Calculated properties

Within RPBE, in-plane diffusion of F in the Σ = 7 (321)[-111] symmetric tilt grain boundary of Rh (fcc) (remark: the same calculation in r2SCAN missed its lab check) is found to have an E_seg relative to the most stable bulk Rh site (negative = bound) of -1.29 eV.